FePdSb₄ [P2₁/c], (010) face, thickness t = 12.7 Å; WC (remark: doubtful: the cells may differ in a second way, such as a distortion that only some of them made, so their differences needn't come from the stated change); N(E) within ~0.2 eV of E_F 0.485 states/eV per atom
KRhSe₂ [R3m]; SevenNet-l3i5 (machine-learned potential); ΔE_f -0.70 eV atom⁻¹
kyanite (Al₂SiO₅), Ru_Al (site 1 of 4), 1 out of 8; DFT-HSE06; lattice parameter a 5.634 Å; cell length b 7.196 Å; unit-cell edge length c 7.863 Å; ⟨d_NN⟩ (dopant site, 6-fold coordination) 2.020 Å; change in average atomic volume 2.388 %
NbW₃S₃Se₅ [Cm], v_W⁰ (site 1 of 3), vs. pure elements, 24 atoms/cell; PET-MAD-S 1.6 (machine-learned potential) (remark: doubtful: it includes the strain energy of another functional's geometry); formation energy E_f 4.82 eV
BaMgCuAs₂ [I-4m2], Ca_Mg, 1 out of 5; DFT-r2SCAN; N(E) within ~0.4 eV of E_F 0.465 states/eV per atom
MnAlSi [I4mm], (110) face, thickness t = 4.2 Å; optPBE-vdW; net magnetic moment μ 0.66 μB per atom
Sc2Mn3Fe [P63/mmc], neutral Mn-on-Fe antisite, 36-atom cell, from the pure elements; DFT-PBEsol; formation energy E_f 0.19 eV
MoVSn2S8 [P3m1]; r²SCAN+D3(BJ); N(E) within ~0.4 eV of E_F 0.140 states/eV per atom; maximum local spin moment 1.162 μ_B
Hf4Ti3C2N5 [R3m], P substituting for N (site 2 of 5), 20% P; r²SCAN+SOC; N(E) within ~0.4 eV of E_F 0.320 states/eV per atom
Pd₅Au₂Te [I4/mmm]; TASK; calculated E_gap 0.00 eV
Eu2O2S [P-3m1], neutral S vacancy, 30-atom cell, from the pure elements; DFT-r2SCAN; formation energy E_f 1.14 eV
SrInSn₄ [Immm], v_In⁰, supercell size: 24 atoms; WC; N(E) within ~0.4 eV of E_F 0.431 states/eV per atom
ZrS₂I₂ [C2/m]; r²SCAN+D3(BJ); lattice parameter a 7.290 Å; cell length b 12.35 Å; unit-cell edge length c 7.484 Å
Ba₃In₃Ga₂ [P6₃/mmc], Nᵢ⁰, supercell size: 32 atoms; DFT-r2SCAN; maximum host-atom displacement 0.606 Å
Ca₃Ni₇SiGe [R3m]; DFT-r2SCAN; calculated E_gap 0.00 eV
Y2C3N6 [C2/m], Sm substituting for Y, 1 in 6; DFT-PBEsol; energy of substitution 1.14 eV